crystal; space group; method; result
SrSbO3; P21/c; r2SCAN; "hole mass (along b) 0.69 m_e; hole mass (along a) 0.86 m_e; hole mass (normal to the ab plane) 2.5 m_e"
Na4CaCl6; Cmcm; r2SCAN; "hole mass (along c) 1.9 m_e; hole mass (along b) 4.1 m_e; hole mass (along a) 4.2 m_e"
NpMnKO6; P312; r2SCAN; hole mass (in the ab plane) 5.1 m_e
CdK2P2O6; C2/m; r2SCAN; "hole mass (along c) 0.51 m_e; hole mass (along b) 1.3 m_e; hole mass (normal to the bc plane) 15 m_e"
K2LaNpS4; P2/m; r2SCAN+rVV10; hole mass (along b) 2.1 m_e
HgMn(SeCN)4; I-4; r2SCAN; "hole mass (in the ab plane) 5.6 m_e; hole mass (along c) 2.9 m_e"
InCsSb; C2/m; r2SCAN+rVV10; "hole mass (at 3° from the normal to the bc plane) 0.17 m_e; hole mass (at 3° from c) 0.91 m_e; hole mass (along b) 1.4 m_e"
NpSc2FeO8; Cmmm; r2SCAN+U; "hole mass (along c) 1.8 m_e; hole mass (along a) 3.7 m_e; hole mass (along b) 8.8 m_e"
IrAgS2; R-3m; r2SCAN; "hole mass (in the ab plane) 1.0 m_e; hole mass (along c) 0.53 m_e"
CdCaNa2As2; Pmc2_1; r2SCAN; "hole mass (along a) 0.19 m_e; hole mass (along c) 1.4 m_e; hole mass (along b) 23 m_e"
SnCaGeO5; C2/c; r2SCAN; "hole mass (at 8° from [10−1]) 2.1 m_e; hole mass (at 13° from [101]) 4.2 m_e; hole mass (along b) 11 m_e"
C16H13NO2S; Cc; r2SCAN+rVV10; "hole mass (at 11° from the normal to the ab plane) 1.2 m_e; hole mass (at 11° from a) 5.1 m_e"
C14H24O2; P21; r2SCAN+rVV10; "hole mass (along b) 11 m_e; hole mass (at 14° from c) 12 m_e; hole mass (at 14° from the normal to the bc plane) 18 m_e"
ZrFe2O5; Cmcm; r2SCAN+U; "hole mass (along b) 3.4 m_e; hole mass (along a) 7.0 m_e; hole mass (along c) 13 m_e"
NaBO4H4; P2_1/c; r2SCAN+rVV10; "hole mass (at 3° from c) 4.2 m_e; hole mass (at 3° from the normal to the bc plane) 14 m_e; hole mass (along b) 30 m_e"
VAg3Cl2F6; C2/m; r2SCAN; "hole mass (along b) 0.89 m_e; hole mass (at 22° from [101]) 1.2 m_e; hole mass (at 29° from [10−1]) 1.9 m_e"